NH₂/H-terminated Si(100)-(2×1) (one of each per dimer, all NH₂ on the same side of the dimer row), loss peak (mostly the scissor of NH2 bonded to Si) in the infrared difference spectrum (after less before, reacting groups only, field normal to the surface, 20 cm-1 line width) of the step N-H* + Hf(NEtMe)4 → N-Hf(NEtMe)3* + HNEtMe, 1.2 nm² cell | r2SCAN+rVV10 (remark: not checked against measurements; the product may have lower forms) | per-cell reduction in infrared intensity I_IR, from peak height as a single-line equivalent: 18 km/mol
α-cristobalite SiO2(101) with 4.9 single silanols per nm², loss peak (mostly the O-H stretch of weakly hydrogen-bonded OH bonded to Si) in the infrared difference spectrum (after less before, reacting groups only, field normal to the surface, 20 cm-1 line width) of the step Zn-O-H* + Hf(NMe2)4 → Zn-O-Hf(NMe2)3* + HNMe2 (earlier: ZnMe2 binds at O-H and loses Me as CH4, then H2O replaces the grafted group's Me with OH, releasing CH4), 1.6 nm² cell | r2SCAN+rVV10 (remark: not checked against measurements; the product may have lower forms) | per-cell reduction in infrared intensity I_IR, from peak height as a single-line equivalent: 18 km/mol
amorphous InGaZnO₄ with a surface OH density of 6.9 nm⁻², loss peak (mostly the O-H stretch of OH bonded to Ga and Mo) in the infrared difference spectrum (after less before, reacting groups only, field normal to the surface, 20 cm-1 line width) of the step O-MoO2Cl* + H2O → O-MoO2(OH)* + HCl (earlier: MoO2Cl2 binds at O-H and loses Cl as HCl), 1.2 nm² cell | r2SCAN+rVV10 (remark: not checked against measurements; one small patch, and a learned potential made the glass; the product may have lower forms) | per-cell reduction in infrared intensity I_IR, from peak height as a single-line equivalent: 4.2 km/mol
hydroxylated (001) surface of monoclinic HfO₂ with 7.6 bridging OH groups per nm², loss peak (mostly the O-H stretch of hydrogen-bonded OH bonded to two Hf; the 3rd highest in wavenumber of 3 such) in the infrared difference spectrum (after less before, reacting groups only, field normal to the surface, 20 cm-1 line width) of the step O-H* + (O)2HfCl2* → (O)3HfCl* + HCl (earlier: HfCl4 binds at O-H and loses Cl as HCl, then the grafted group loses Cl as HCl to another O-H; one surface proton had also moved), 1.1 nm² cell | r2SCAN+rVV10 (remark: not checked against measurements; the product may have lower forms) | per-cell reduction in infrared intensity I_IR, from peak height as a single-line equivalent: 1.3 km/mol
uncovered (0001) face of ruthenium, loss peak (mostly the symmetric stretch of H bonded to Ru and Si) in the infrared difference spectrum (after less before, reacting groups only, field normal to the surface, 20 cm-1 line width) of the step SiH3* → SiH2* + H* (earlier: SiH4 dissociates at its bond to H), 1.0 nm² cell | r2SCAN+rVV10 (remark: not checked against measurements; other bonds also changed, which the equation doesn't show; the product may have lower forms) | per-cell reduction in infrared intensity I_IR, from peak height as a single-line equivalent: 14 km/mol
β-phase Si₃N₄ (0001) surface with areal densities of 6.0 NH₂/nm² and 6.0 NH/nm², loss peak (mostly the N-H stretch of weakly hydrogen-bonded NH bonded to two Si) in the infrared difference spectrum (after less before, reacting groups only, field normal to the surface, 20 cm-1 line width) of the step Ru(chd)(CO)3 → Ru(chd)(CO)2* + CO (chd = 1,3-cyclohexadiene), 1.5 nm² cell | r2SCAN+rVV10 (remark: not checked against measurements; the product may have lower forms) | per-cell reduction in infrared intensity I_IR, from peak height as a single-line equivalent: 12 km/mol